Simulation summary

Neutral antisite Ca on the La sublattice (CaLa) in CaLaPt4 [F-43m, cubic] (supercell size: 24 atoms) was studied in DFT (PBEsol), where its electronic DOS in a window of about ±0.4 eV centered on the Fermi energy equals 0.603 states/eV per atom.
Neutral antisite Al on the La sublattice (AlLa) in La2Rh4AlGe3 [P-4m2, tetragonal] (supercell size: 40 atoms) was studied in DFT (PBEsol), where its electronic DOS in a window of about ±0.4 eV centered on the Fermi energy equals 0.561 states/eV per atom.
Neutral antisite Ca on the Al sublattice (CaAl) (site 3 of 3) in Ca2PtPd3Al4 [P-4m2, tetragonal] (supercell size: 40 atoms) was studied in HSE06 hybrid DFT, where its electronic DOS in a window of about ±0.4 eV centered on the Fermi energy equals 0.368 states/eV per atom.
Within r2SCAN meta-GGA, a neutral Ag vacancy (VAg) in a sheet of Ag2MoBr6 (supercell size: 36 atoms) is found to have an electronic DOS in a window of about ±0.4 eV centered on the Fermi energy of 0.594 states/eV per atom, an electron spin polarization in an energy window around E_F of 65.17 %, a total magnetic moment per cell of 7 Bohr magnetons and a largest local magnetic moment (spin contribution) of 2.133 Bohr magnetons.
Within DFT (PBEsol), Sn3Si5 [P3m1, trigonal] is found to have an electronic DOS in a window of about ±0.4 eV centered on the Fermi energy of 0.219 states/eV per atom.
Within r2SCAN+rVV10, IrNi3CuAl5 [P4mm, tetragonal] is found to have an electronic DOS in a window of about ±0.4 eV centered on the Fermi energy of 0.317 states/eV per atom.
Pd4AgO8 [C2/m] was studied in DFT (PBEsol), where its electronic DOS in a window of about ±0.4 eV centered on the Fermi energy equals 0.500 states/eV per atom.
Pd-site Ni (NiPd) in Ti2PdIn [P4/mmm, tetragonal] (sublattice concentration 1/8) was studied in DFT (PBEsol), where its electronic DOS in a window of about ±0.4 eV centered on the Fermi energy equals 1.160 states/eV per atom.
PdCuSn [P4/nmm] was studied in r2SCAN meta-GGA (remark: doubtful), where its electronic DOS in a window of about ±0.4 eV centered on the Fermi energy equals 0.444 states/eV per atom.
Pd-site As (AsPd) in L12 TiPd3 (sublattice concentration 1/24) was studied in DFT (PBEsol), where its electronic DOS in a window of about ±0.4 eV centered on the Fermi energy equals 0.892 states/eV per atom.
A neutral Ge vacancy (site 2 of 9) in Ge9Si2C [P3m1] (48-atom cell) was studied in r2SCAN meta-GGA, where its electronic DOS in a window of about ±0.4 eV centered on the Fermi energy equals 0.144 states/eV per atom.
Neutral antisite Pt on the Si sublattice (PtSi) in CaPt2ZnSi [P4/nmm, tetragonal] (supercell size: 30 atoms) was studied in DFT (PBEsol), where its electronic DOS in a window of about ±0.4 eV centered on the Fermi energy equals 0.425 states/eV per atom.